WO₃ (P-42₁m, #113), Vac_O defect, at (0.24, 0.74, 0.51), Wyckoff 4e, for the growth condition that minimizes the defect's E_f by r2SCAN with HSE06 band edges (remark: further charges may be stable; The perfect crystal gains by a distortion that a defect or a carrier set off in another calculation, so it is probably unstable at 0 K, and these numbers are for the undistorted form) → formation energy with Fermi level in mid gap -1.15 eV
Ba(PF₆)F (P-1, #2), Baᵢ defect, defect formation energy minimized over growth conditions by r2SCAN with HSE06 band edges (remark: further charges may be stable) → formation energy with Fermi level in mid gap 3.72 eV
CaGe(BO₃)₂ (R-3, #148), Al_Ge defect, defect formation energy minimized over growth conditions by r2SCAN with HSE06 band edges (remark: further charges may be stable) → formation energy with Fermi level in mid gap -0.05 eV
Y(SeO₃)F (P2₁/m, #11), Oᵢ defect, defect formation energy minimized over growth conditions by r2SCAN with HSE06 band edges → formation energy with Fermi level in mid gap 1.15 eV
hexagonal perovskite Ba₅Ta₄O₁₅, Cl_O defect, 6i site at (0.16, 0.84, 0.39), under the growth conditions most favorable for the defect by r2SCAN with HSE06 band edges (remark: further charges may be stable) → formation energy with Fermi level in mid gap 0.30 eV
monoclinic AlNbO₄, Vac_Nb defect, defect formation energy minimized over growth conditions by r2SCAN with HSE06 band edges → formation energy with Fermi level in mid gap 6.37 eV
α-Al₂O₃ (R-3c, #167), vanadium dopant on an Al site, defect formation energy minimized over growth conditions by r2SCAN with HSE06 band edges → formation energy with Fermi level in mid gap 0.56 eV
Pb4Zr3TiO12 (P1), Pb on Zr's site, site 1a at 0.64 0.69 0.88, in the growth that favours it most by r2SCAN with HSE06 band edges → formation energy with Fermi level in mid gap 0.77 eV
scheelite LuNbO₄, Cl_O defect, defect formation energy minimized over growth conditions by r2SCAN with HSE06 band edges → formation energy with Fermi level in mid gap 1.15 eV
monoclinic Ga₂O₃, Nb_Ga defect, 4i site at (0.34, 0, 0.19), under the growth conditions most favorable for the defect by r2SCAN with HSE06 band edges (remark: further charges may be stable) → formation energy with Fermi level in mid gap -1.30 eV
orthorhombic perovskite SrSnO₃ (Pnma, #62), Sn_Sr defect, defect formation energy minimized over growth conditions by r2SCAN with HSE06 band edges (remark: further charges may be stable) → formation energy with Fermi level in mid gap -0.08 eV
zircon-type YVO4, manganese atom occupying an yttrium lattice site, growth conditions most conducive to defect formation by r2SCAN with HSE06 band edges (remark: further charges may be stable) → formation energy with Fermi level in mid gap 1.60 eV
spinel Sn3N4 (Fd-3m), S on N's site, in equilibrium with the phases into which the crystal would decompose by r2SCAN with HSE06 band edges (remark: further charges may be stable) → formation energy with Fermi level in mid gap 0.62 eV
Na₂HfSi₂O₇ (P-1, #2), Si_Hf defect, defect formation energy minimized over growth conditions by r2SCAN with HSE06 band edges (remark: further charges may be stable) → formation energy with Fermi level in mid gap 1.79 eV
ScVTe2O8 (P21/c), Zr on Sc's site, in the growth that favours it most by r2SCAN+rVV10 with HSE06 band edges (remark: further charges may be stable) → formation energy with Fermi level in mid gap -0.10 eV
Aurivillius-phase SrBi2Ta2O9 (Cmc21), V on Ta's site, in the growth that favours it most by r2SCAN with HSE06 band edges (remark: further charges may be stable) → formation energy with Fermi level in mid gap 0.91 eV